| Formula | Symmetry | Case | Functional | Result |
|---|---|---|---|---|
| Co2Ni5Al7 | #10 | (010)-plane biaxial strain: +2.4% | MACE-MPA-0 (machine-learned potential) | energy relative to the unstrained cell 8.464 meV/atom; mean in-plane stress, positive in tension 4.740 GPa |
| In2Al4N5Sb | P3m1 | -2% biaxial strain in the (0001) plane | rev-vdW-DF2 | density of states within about 0.4 eV of the Fermi level 0.110 states/eV per atom; energy relative to the unstrained cell 11.89 meV/atom; mean in-plane stress, positive in tension -6.690 GPa |